Computed values

monoclinic antimony sulfate (Sb₂(SO₄)₃) (P2₁/c), vacant oxygen site, crystallographic site 4e at (0.21, 0.06, 0.07), synthesis conditions most favoring the defect by r²SCAN with HSE06 band edges (remark: further charges may be stable) -> formation energy with Fermi level in mid gap 0.78 eV